FeCo2Pb in Fm-3m, on the lattice of FeCo2Ga; HISS; D(E) averaged from about 0.2 eV below to about 0.2 eV above E_F: 0.149 states/eV per atom; spin polarization near E_F: 32.69 %; largest single-site spin moment (m_max): 3.359 Bohr magnetons